| compound | symmetry | case | method | calculated band gap [eV] | observed |
|---|---|---|---|---|---|
| hexagonal GaInO₃ | P6₃/mmc | - | HSE12 | 3.81 | GaInO3 (β-Ga2O3 type, C2/m): band gap 3.3 eV (approximate) |
| monoclinic W₂VCN₂ | C2 | at a pressure of 10 GPa | HSE06 | 0.00 | - |
| PbZn3SeTe3 | Pmm2 | on the lattice of PbCd3SeTe3 | DD-r²SCANH | 1.70 | - |
| monoclinic Ga₂InTe₂Se | Cm | - | HSE06+D3(BJ) | 1.58 | - |
| CuO2F6 | P-1 | at 1 GPa | r²SCAN+D3(BJ) | 0.56 | - |
| Mg3ZnGe2O8 | R-3m | on the lattice of Mg3ZnSi2O8 | HSE06 | 4.86 | - |
| MgCdZn2S4 | I-42m | +1.5% uniaxial strain along [110] | PBEsol | 1.96 | - |
| orthorhombic KSe | Immm | - | r²SCANh | 1.84 | - |
| orthorhombic GaSrBaGe | Amm2 | - | LDA (VWN) | 0.00 | - |
| tetragonal LiCs₂OCl | P4/mmm | - | HSE12s | 3.35 | - |
| hexagonal ordered AgAl₀.₅Ga₀.₅O₂ | P-6m2 | (2,2) superlattice | PBEsol | 1.00 | - |
| rhombohedral As₂SSe₂ | R-3m | biaxially strained by -1.5% in the (0001) plane | HSE06+D3(BJ) | 0.87 | unstrained As2SSe2 (amorphous): optical gap 1.94 eV |